Calculated properties

We ran rev-vdW-DF2//r2SCAN+rVV10 on the reaction C6H11* + H2O → C6H12O + H* at a full inhibitor layer of 3-hexyne (bound by hexyne + H* → C6H11*; 2.8 per nm²) on Cu2O(100) with a bridging OH density of 5.6 nm⁻², as a model of the native oxide on Cu (1.43 nm² cell) (remark: r2SCAN+rVV10 missed its lab check on layers' densities and losses) and found that its energy of the adsorbed products relative to the separated reactants is -0.59 eV, its reaction energy to the fully separated products, referenced to the separated reactants is 1.32 eV, its energy of the separated products relative to the separated reactants, with surface annealing is 0.37 eV and its reaction energy for desorption of the gaseous product is 1.91 eV.
When the reaction Si-H* + Si2H6 → Si-SiH3* + SiH4 on H-passivated Si(110) with a single H bonded to every outermost Si atom (1.25 nm² cell) is calculated with r2SCAN+rVV10 (remark: not checked against measurements), the energy of the adsorbed products relative to the separated reactants is -0.34 eV, the reaction energy to the fully separated products, referenced to the separated reactants is -0.20 eV and the reaction energy for desorption of the gaseous product is 0.14 eV.
We ran rev-vdW-DF2//r2SCAN+rVV10 on the etch step *NbCl3 + *Cl → NbCl4(g) (the Nb is an adatom, and takes Cl from the terrace) on Nb(110) with a terrace Cl coverage of 4.9 nm⁻² (1.23 nm² cell) (remark: not checked against measurements; the open-shell product is less sure) and found that its E_rxn to the isolated products is 4.89 eV, its desorption energy of the gaseous reaction product is 4.53 eV and its desorption energy of the gaseous product from its lowest adsorbed form found is 4.90 eV.
We ran rev-vdW-DF2 on cleavage of chlorine from surface-bound RuCl(CO)2, with Ru(CO)2 and Cl both staying adsorbed, on RuAl(100) terminated by aluminum (remark: this method puts whole depositions too far uphill) and found that its ΔrE for separately adsorbed species is -0.35 eV.
When the reaction O-H* + B2H6 → O-BH2* + BH3* + H2 (with further changes of bonds) on methylated amorphous SiO2 with 2.8 Si-CH3/nm² and 1.4 OH/nm² (model of SiOCH) (1.45 nm² cell) is calculated with HSE06-D3(BJ)//r2SCAN+rVV10 (remark: not checked against measurements; one patch of a glass that a learned potential made; other bonds change too; the slab may have a lower form), the energy of the adsorbed products relative to the separated reactants is 0.08 eV, the reaction energy to the fully separated products, referenced to the separated reactants is 0.46 eV and the reaction energy for desorption of the gaseous product is 0.38 eV.
We ran optB88-vdW//r2SCAN+rVV10 on the reaction SiH2I2 → SiH2I* + I* at a full inhibitor layer of butanethiol (bound by BuSH → C4H9* + S* + ½ H2; 2.7 per nm²), less one molecule per cell, on clean (110) facet of W (1.48 nm² cell) (remark: not checked against measurements) and found that its energy of the adsorbed products relative to the separated reactants is -2.80 eV.
We ran r2SCAN+rVV10 on the reaction N-H* + Ta(NtBu)(NMe2)3 → N-Ta(NtBu)(NMe2)2* + HNMe2 (Ta(NtBu)(NMe2)3 = (tert-butylimido)tris(dimethylamido)tantalum) on a-Si3N4 surface bearing 4.3 NH2 groups and 4.3 NH groups per nm² (1.16 nm² cell) (remark: not checked against measurements; its edge-sharing tetrahedra may be unusually reactive; one patch of a glass that a learned potential made; the slab has a lower form) and found that its energy of the adsorbed products relative to the separated reactants is -1.40 eV, its reaction energy to the fully separated products, referenced to the separated reactants is -0.79 eV and its reaction energy for desorption of the gaseous product is 0.61 eV.
When the reaction [C6H6N]* + WF6 → F* + [C6H6N]WF5 at a full inhibitor layer of aniline (bound by aniline + OH* → C6H6N* + H2O; 4.5 per nm²), less one molecule per cell, on amorphous Al2O3 with 7.2 OH per nm² (1.11 nm² cell) is calculated with HSE06-D3(BJ)//r2SCAN+rVV10 (remark: not checked against measurements; one patch of a glass that a learned potential made; the slab has a lower form), the reaction energy to the fully separated products, referenced to the separated reactants is 0.01 eV.
When the decomposition of chemisorbed or physisorbed SiClI to surface-bound SiCl and I on Co/Si-terminated CoSi(100) is calculated with RPBE//rev-vdW-DF2 (remark: not checked against measurements), the ΔrE for separately adsorbed species is 0.00 eV.
We ran RPBE//rev-vdW-DF2 on the reaction Co(CO)2(NO)* → Co(CO)2* + NO* on Al/Co-terminated CoAl(110) (remark: this method puts whole depositions too far uphill) and found that its ΔrE for separately adsorbed species is 0.07 eV.
We ran RPBE//rev-vdW-DF2 on the reaction H2* → 2 H* on Al-terminated θ-CuAl2(001) precovered with 8.2 CH3 per nm² (1.46 nm² cell) (remark: not checked against measurements) and found that its ΔrE for separately adsorbed species is -0.02 eV.
We ran RPBE//rev-vdW-DF2 on the O-transfer step from adsorbed CHCCCH2CHCO to the Rh(211) surface, CHCCCH2CHCO* → CHCCCH2CHC* + O* (remark: not checked against measurements) and found that its ΔrE for separately adsorbed species is -0.25 eV.
We ran RPBE//rev-vdW-DF2 on the reaction CCHCHCHC* + O* → CCHCHCC* + OH* on the Ru(10-15) surface (remark: not checked against measurements) and found that its ΔrE for separately adsorbed species is 0.53 eV.
When the reaction Ru(CH2C(CH)CH2)* → Ru* + CH2C(CH)CH2* on Ru/Si-terminated CsCl-type RuSi(110) is calculated with rev-vdW-DF2 (remark: this method puts whole depositions too far uphill), the ΔrE for separately adsorbed species is 1.15 eV.
When CoH* + H* -> Co* + H2* on cobalt(0001) is calculated with rev-vdW-DF2 (remark: this method puts whole depositions too far uphill), the ΔrE for separately adsorbed species is 0.51 eV.
When cleavage of fluorine from surface-bound SiF2I, with SiFI and F both staying adsorbed, on Mo3Si(110) terminated by silicon is calculated with r2SCAN+rVV10//rev-vdW-DF2 (remark: not checked against measurements), the ΔrE for separately adsorbed species is 0.47 eV.
We ran r2SCAN+rVV10//rev-vdW-DF2 on the reaction AlCl3* + ScI3* → AlCl3I* + ScI2* on the Al/Sc-terminated Al3Sc(111) surface (remark: this method puts whole depositions too far uphill) and found that its ΔrE for separately adsorbed species is 1.34 eV.
When the decomposition of chemisorbed or physisorbed CH3N to surface-bound CH2N and H on N/Ti-terminated TiN(100) is calculated with rev-vdW-DF2 (remark: not checked against measurements), the ΔrE for separately adsorbed species is 0.76 eV.
When the reaction Ru(tmm)(CO)3 → Ru(tmm)(CO)2* + CO (Ru(tmm)(CO)3 = tricarbonyl(trimethylenemethane)ruthenium) at a full inhibitor layer of (dimethylamino)trimethylsilane (bound by SiMe3(NMe2) + H* → SiC3H9* + C2H7N; 2.5 per nm²), less one molecule per cell, on amorphous HfO2 with 6.7×10¹⁴ OH/cm² (1.19 nm² cell) is calculated with ωB97M-V//r2SCAN+rVV10 (remark: not checked against measurements; one patch of a glass that a learned potential made), the energy of the adsorbed products relative to the separated reactants is 0.07 eV and the reaction energy to the fully separated products, referenced to the separated reactants is 0.35 eV.
We ran rev-vdW-DF2 on the reaction Mo(PhEt)* → Mo(cyclo[C(CHCH3)CHCHCHCHCH])* + H* on Mo(110) (PhEt: ethylbenzene) (remark: this method puts whole depositions too far uphill) and found that its ΔrE for separately adsorbed species is -0.53 eV.
We ran r2SCAN+rVV10 on the reaction O-H* + MoO2Cl2 → O-MoO2Cl* + HCl on amorphous WO3 with 4.1 OH/nm² (model of the native oxide on W) (1.46 nm² cell) (remark: not checked against measurements; one patch of a glass that a learned potential made) and found that its energy of the separated products relative to the separated reactants, with surface annealing is -0.16 eV.
When the reaction NH3* + I* → NH2* + HI* on Al-terminated γ-TiAl(110) is calculated with r2SCAN+rVV10//rev-vdW-DF2 (remark: not checked against measurements; the slab's lower magnetic state isn't used), the ΔrE for separately adsorbed species is 1.17 eV.
When the H-transfer step from adsorbed CH3CH to the Cu(111) surface, CH3CH* → CH3C* + H* is calculated with optB88-vdW//rev-vdW-DF2 (remark: not checked against measurements), the ΔrE for separately adsorbed species is 0.21 eV.
We ran HSE06-D3(BJ)//r2SCAN+rVV10 on the etch step *OH + *OH → *O + H2O(g) (H2O forming from OH and a neighbouring OH; once the site has reacted with 2 HBr) on pristine monoclinic ZrO2(-111) (1.33 nm² cell) (remark: not checked against measurements; the initial surface may have a lower form) and found that its E_rxn to the isolated products is 2.64 eV and its reaction energy with the adsorbed products as the final state is 0.95 eV.
We ran RPBE//rev-vdW-DF2 on the reaction Ti(C6H6)2* → Ti(cyclo[CCHCHCHCHCH])(C6H6)* + H* on Si-terminated TiSi(210) (axes b < c < a) (remark: this method puts whole depositions too far uphill) and found that its ΔrE for separately adsorbed species is 0.49 eV.
We ran r2SCAN+rVV10 on the reaction BuSH → SBu* + H* (by S-H scission; BuSH = butanethiol) on wurtzite CoO(0001) with 5.7 bridging OH per nm² (a model of native cobalt oxide) (1.40 nm² cell) (remark: not checked against measurements) and found that its reaction energy before product desorption, relative to the separated reactants, with the surface annealed is -1.64 eV.
When the elementary step star-C4(ads) → CCC(ads) + C(ads) on the Al termination of Al3Ti(110) (star-C4: three bare carbon atoms around a fourth) is calculated with rev-vdW-DF2 (remark: not checked against measurements), the ΔrE for separately adsorbed species is -0.96 eV.
When the reaction Ir(acac)3* → Ir(CH3C(O)CC(CH3)O)(acac)2* + H* on Ir(111) precovered with 15.5 Si per nm² (1.61 nm² cell, acac: acetylacetonate) is calculated with rev-vdW-DF2 (remark: this method puts whole depositions too far uphill; an adsorbed state may be short-lived), the ΔrE for separately adsorbed species is -1.67 eV.
We ran ωB97M-V//r2SCAN+rVV10 on the reaction O-H* + MoO2(acac)2 → O-MoO2(acac)* + Hacac (MoO2(acac)2 = bis(acetylacetonato)dioxomolybdenum) on amorphous Ta2O5 with 4.7×10¹⁴ OH/cm² (1.27 nm² cell) (remark: not checked against measurements; one patch of a glass that a learned potential made; the slab has a lower form) and found that its energy of the adsorbed products relative to the separated reactants is -2.07 eV, its reaction energy to the fully separated products, referenced to the separated reactants is -0.86 eV, its energy of the separated products relative to the separated reactants, with surface annealing is -1.24 eV and its reaction energy for desorption of the gaseous product is 1.21 eV.
When Ni(PF3)4(ads) → Ni(PF3)3(ads) + PF3(ads) on NiSi2(111) with Si termination is calculated with rev-vdW-DF2 (remark: this method puts whole depositions too far uphill), the ΔrE for separately adsorbed species is -0.12 eV.
We ran rev-vdW-DF2 on the reaction MoBr* + H* → Mo* + HBr* on Mo/N-terminated β-Mo2N(001) (remark: this method puts whole depositions too far uphill) and found that its ΔrE for separately adsorbed species is 2.40 eV.
When the reaction Co(acac)2* + H* → Co(acac)* + Hacac* on Si-terminated CoSi2(111) (Hacac: acetylacetone (enol), acac: acetylacetonate) is calculated with RPBE//rev-vdW-DF2 (remark: this method puts whole depositions too far uphill), the ΔrE for separately adsorbed species is -0.75 eV.